With DFT-HSE06, we obtain for C_O–Sc_Hf in monoclinic hafnium dioxide (ground-state structure at each charge state q) (remark: the supercell may bias an open shell's anisotropy; its two charges lie on unlike sites or axes; not checked against measurements) a defect level E(+3/+2) − Ev, hydrostatic strain with ΔV/V₀ = -1.5% of 2.644 eV, a defect level E(+3/+2) − Ev, hydrostatic strain with ΔV/V₀ = +1.5% of 2.896 eV, a thermodynamic transition level ε(+3/+2) relative to the valence band maximum under +2% biaxial strain in the (001) plane of 2.880 eV, an ε(+3/+2) − E_VBM under [100] uniaxial stress at -1% strain of 2.766 eV and an ε(+3/+2) − E_VBM under [100] uniaxial stress at +1% strain of 2.768 eV.

With DFT-HSE06, we obtain for Mg_Al–Si_Al in corundum (aluminium oxide) (ground-state structure at each charge state q) (remark: the supercell may bias an open shell's anisotropy; its two charges lie on unlike sites or axes; not checked against measurements) a defect level E(+1/0) − Ev, hydrostatic strain with ΔV/V₀ = -1.5% of 0.311 eV, a defect level E(+1/0) − Ev, hydrostatic strain with ΔV/V₀ = +1.5% of 0.393 eV, a thermodynamic transition level ε(+1/0) relative to the valence band maximum under -2% biaxial strain in the (001) plane of 0.192 eV, a thermodynamic transition level ε(+1/0) relative to the valence band maximum under +2% biaxial strain in the (001) plane of 0.324 eV, an ε(+1/0) − E_VBM for the lowest-energy orientation under [100] uniaxial stress at -1% strain of 0.328 eV and an ε(+1/0) − E_VBM for the lowest-energy orientation under [100] uniaxial stress at +1% strain of 0.347 eV.

With DFT-HSE06, we obtain for La_Hf–V_O in HfZrO4 (hafnium zirconate) (space group Pc) (chemically ordered alloy, most stable configuration at every charge state) (remark: the supercell may bias an open shell's anisotropy; not checked against measurements) a defect level E(0/-1) − Ev, hydrostatic strain with ΔV/V₀ = -1.5% of 4.562 eV, a defect level E(0/-1) − Ev, hydrostatic strain with ΔV/V₀ = +1.5% of 4.518 eV, a thermodynamic transition level ε(0/-1) relative to the valence band maximum under -2% biaxial strain in the (001) plane of 4.590 eV, a thermodynamic transition level ε(0/-1) relative to the valence band maximum under +2% biaxial strain in the (001) plane of 4.506 eV, an ε(0/-1) − E_VBM under [100] uniaxial stress at -1% strain of 4.514 eV and an ε(0/-1) − E_VBM under [100] uniaxial stress at +1% strain of 4.559 eV.